Calculated properties

compound, case, theory, angle between two Mo–N bonds [°]
gaseous Mo(NtBu)2Cl2⁻, "doublet, anion of: bis(tert-butylimido)dichloromolybdenum", ωB97X-D3(BJ), 113